DFT results

* LiFe(SeO3)2 (space group I-42d, No. 122): r2SCAN+U mean Bader charge (Li) 0.91 e, mean Bader charge (Fe) 1.99 e, mean Bader charge (Se) 2.09 e, mean Bader charge (O) -1.18 e
* DyCu4Al8 (space group I4/mmm, No. 139): DFT (r2SCAN) mean Bader charge (Dy) 1.35 e, mean Bader charge (Cu) -1.50 e, mean Bader charge (Al) 0.58 e
* C6H3Cl3O (space group P21/c): r2SCAN+rVV10 mean Bader charge (C) 0.17 e, mean Bader charge (H) 0.28 e, mean Bader charge (O) -1.18 e, mean Bader charge (Cl) -0.23 e
* HfTi4Ta (space group C2/m, No. 12): DFT (r2SCAN) mean Bader charge (Hf) -0.13 e, mean Bader charge (Ti) 0.41 e, mean Bader charge (Ta) -1.50 e
* half-Heusler MnPdSb (space group F-43m): DFT (r2SCAN) mean Bader charge (Mn) 0.91 e, mean Bader charge (Pd) -0.90 e, mean Bader charge (Sb) -0.01 e
* Ag3O2(CO3)2 (space group P21/c): DFT (r2SCAN) mean Bader charge (Ag) 1.20 e, mean Bader charge (C) 2.38 e, mean Bader charge (O) -1.04 e
* Yb4(AsO2)2(AsO3)(AsO4) (space group P1, No. 1): DFT (r2SCAN) mean Bader charge (Yb) 1.95 e, mean Bader charge (As) 1.63 e, mean Bader charge (O) -1.30 e
* Ba2AuSi (space group Cmcm): DFT (r2SCAN) mean Bader charge (Ba) 1.20 e, mean Bader charge (Au) -1.30 e, mean Bader charge (Si) -1.10 e
* Sr5Si2Bi (space group I4/mcm, No. 140): DFT (r2SCAN) mean Bader charge (Sr) 1.27 e, mean Bader charge (Si) -1.93 e, mean Bader charge (Bi) -2.16 e
* KAlCr2O8 (space group P-3m1, No. 164): DFT (r2SCAN) mean Bader charge (K) 0.90 e, mean Bader charge (Al) 2.62 e, mean Bader charge (Cr) 2.23 e, mean Bader charge (O) -1.00 e
* NaScAt4 (space group P2/m, No. 10): r2SCAN+rVV10 mean Bader charge (Na) 0.85 e, mean Bader charge (Sc) 1.74 e, mean Bader charge (At) -0.65 e
* NaYbS2 (space group R-3m, No. 166): DFT (r2SCAN) mean Bader charge (Na) 0.87 e, mean Bader charge (Yb) 1.87 e, mean Bader charge (S) -1.37 e
* Cs3K2OsO6 (space group C2/m): DFT (r2SCAN) mean Bader charge (Cs) 0.82 e, mean Bader charge (K) 0.84 e, mean Bader charge (Os) 2.71 e, mean Bader charge (O) -1.15 e
* RbMnRu2O8 (space group P-1): DFT (r2SCAN) mean Bader charge (Rb) 0.90 e, mean Bader charge (Mn) 1.88 e, mean Bader charge (Ru) 2.12 e, mean Bader charge (O) -0.88 e
* Li2U3O7(PO4)2 (space group I4_1/amd, No. 141): DFT (r2SCAN) mean Bader charge (Li) 0.91 e, mean Bader charge (U) 3.11 e, mean Bader charge (P) 3.88 e, mean Bader charge (O) -1.26 e
* KCdBr2Cl (space group P2_1/m, No. 11): r2SCAN+rVV10 mean Bader charge (K) 0.86 e, mean Bader charge (Cd) 1.12 e, mean Bader charge (Br) -0.62 e, mean Bader charge (Cl) -0.73 e